Computed values

formula, system, theory, remark, vertical CTL from q = 0 to q = +1 with respect to the GaN VBM [eV], lattice relaxation energy following the vertical 0 → +1 transition [eV], "total mass-weighted displacement, +1/0 [amu^½ Å]"
H interstitial near where SiO₂ meets the (11̄00) face of GaN, "5.3 Å into the GaN from interface 1, bonded to 1 N at charge +1, bonded to 3 Ga at charge -1", hybrid DFT (HSE06), one site in one model; one charge is only metastable; its depth differs with its charge; this method missed its lab check; includes rebonding, -0.02, 3.65, 7.0